Calculated properties

C₄N₆ in Cmce was studied in CCSD(T) on pairs of molecules (with Hartree-Fock, MP2 and D4 for the rest), where its crystal lattice energy calculated with CCSD(T) equals 88.1 kJ mol⁻¹.

C₄H₄I₂ in P1̄ was studied in CCSD(T) on pairs of molecules (with Hartree-Fock, MP2 and D4 for the rest), where its crystal lattice energy calculated with CCSD(T) equals 86.1 kJ mol⁻¹.